Computed values

Crystal; Space group; Theory; ρ [g/cm3]; Energy relative to the most stable decomposition products [meV per atom]; Cohesive energy (E_coh) [eV per atom]
BeGeP2; Pmma; DFT (r2SCAN); 3.41; 87; 3.87